gas-phase dissociation SiCl(NMe2)2⁺ → Si(NMe2)2⁺ + Cl
functional: ωB97M-V//ωB97X-D3(BJ)
remark: not checked against measurements
dissociation energy at 0 K: 4.69 eV

diamond cubic Si (space group Fd-3m), N on Si's site next to interstitial Ni, charge +1, Cs symmetry
functional: PBEsol at r²SCAN's lattice
remark: the structure may be metastable in r2SCAN; further local modes may be missing
mean distance from N to 3 Si neighbours (for the defect's N, 64-site cell, one k-point): 1.914 Å

4H polytype of SiC (P6₃mc) with phosphorus substituted for 6.25% of its silicon atoms (3.0×10²¹ dopants per cm³), periodic array of neutral dopants, site beside 4 C (quasi-cubic), at the undoped r2SCAN lattice, site symmetry 3m, no spin-orbit coupling
functional: HSE06 on r²SCAN geometries
remark: not checked against measurements; another form is close in energy, and other methods may prefer it; the Fermi level is uncertain
Fermi level above the conduction band edge: 0.421 eV

the gas-phase dissociative electron attachment e⁻ + NiHF → NiH + F⁻
functional: B2GP-PLYP-D3(BJ)//ωB97X-D3(BJ)
remark: not checked against measurements; spin-contaminated
thermochemical threshold energy at 0 K: 1.39 eV

Hf$_{0.5}$Zr$_{0.5}$O$_{2}$ in the monoclinic P21/c phase, Gd substituting on 3.12% of cation sites and F on 1.56% of anion sites, stress-free, one quasi-random Zr16Hf15GdO63F cell
functional: DFT (r2SCAN)
remark: not checked against measurements
mean optical permittivity: 4.66

the reaction CCHCHCCHC* → CCHCHC* + CHC* on Si-terminated C54-TiSi2(111)
functional: optB88-vdW//rev-vdW-DF2
remark: not checked against measurements; the surface itself rearranges
reaction energy (each species adsorbed separately): 0.68 eV

gas-phase reaction HfCl3Br → HfCl3 + Br
functional: PBE0-D3(BJ)
remark: not checked against measurements
bond dissociation enthalpy at 298 K: 431.2 kJ/mol
reaction entropy at 298 K and 1 bar: 133 J/(mol K)

β-Si$_{3}$N$_{4}$, interstitial O atom (O$_\text{i}$), charge -2, no free-carrier scattering, 1e20 defects/cm³, averaged over directions
functional: r²SCAN + T-matrix and Boltzmann transport
remark: this method missed its lab check on dopants that give free carriers; the defect's scattering is probably a little low; this method makes the pure crystal's conductivity far too high; a defect's relative effect may be much too large
reduction of the lattice thermal conductivity at 300 K: 45 %

WSi$_{2}$ (C11b), (103)[010] symmetric tilt GB, P on Si site, one solute atom per 1.00 nm²
functional: DFT (r2SCAN)
remark: not checked against measurements
Rice-Wang change in the work of separation per solute atom (negative if embrittling) (solute left where the cleavage finds it): -0.75 eV
change in the work of separation per area (solute left where the cleavage finds it): -0.12 J/m²
free-surface segregation energy from a substitutional site in bulk WSi2 (negative if bound) (solute left where the cleavage finds it): -0.94 eV

gas-phase addition reaction of MoO₂F₂ with HCl giving MoO(OH)ClF₂
functional: PBE0-D3(BJ)//ωB97X-D3(BJ)
remark: not checked against measurements; part of the path wasn't followed, so the barrier may be higher
activation enthalpy at 298 K (from separated reactants, singlet path): 42.8 kJ/mol

low-density a-InGaZnO$_{4}$ (ρ = 5.53 g/cm³), In atom (with a share of the trapped electrons; neighbours O at 2.13, 2.19, 2.20 and 2.31 Å; nearest metal Zn at 2.52 Å; 3.7 Å from the defect) at an O vacancy holding one H (charge -1; as H on metal; the missing O was bonded to 1 In, 2 Ga and 1 Zn; nearest metals Ga at 1.8 Å, In at 2.5 Å, Ga at 2.5 Å, Zn at 2.7 Å and Zn at 2.9 Å)
functional: LAK on r²SCAN geometries
remark: such values missed their lab check, which had only other elements; a learned potential made the glass; it may ionize in a larger cell; metals trap two of the electrons, and in HSE06 such forms are almost never as stable as charge +1; includes a lasting rearrangement of the glass
quadrupole coupling C_Q of ¹¹⁵In: -311 MHz
field-gradient asymmetry η: 0.16

(101)-oriented orthorhombic TiSi surface (space group Pnma, #62), outer planes as cut: Ti/Ti/TiSi/Si at depths of 0.0/0.4/1.4/1.8 Å, axes: 6.5 × 3.6 × 5.0 Å
functional: rev-vdW-DF2
remark: not checked against measurements
work function: 3.85 eV